1. 4 Mn atoms clustered on an α-cristobalite SiO2(101) surface having 4.9 single surface hydroxyls (one OH per Si) per nm²: r²SCAN+rVV10 (remark: this method missed its lab check; reactions weren't searched for, so a lower one may exist) ΔE (surface-bond-breaking vs lowest-energy intact configuration) -1.90 eV